Calculations on the (010) face of orthorhombic Mo$_2$Si$_3$C$_5$ (Imm2) (22.9 Å thick) with MS1 yield a vacuum work function of 5.00 eV.
Calculations on a neutral Al vacancy ($\mathrm{V_{Al}}$) (site 2 of 4) in monoclinic Ga$_4$Al$_4$N$_7$P (Cm) (32 atoms per supercell) with optB88-vdW (remark: doubtful: a label or description may not fit the structure that was computed) yield a net μ$_{spin}$ per cell of 0.375 μ_B and a maximum local spin moment of 0.230 μ_B.